{"compound": "Co2NbIn", "space_group": "Fm-3m, no. 225", "method": "r²SCAN", "E_f [eV/atom]": -0.13}
{"compound": "La6NTe5", "space_group": "C2/m, no. 12", "method": "r2SCAN+rVV10", "E_f [eV/atom]": -1.72}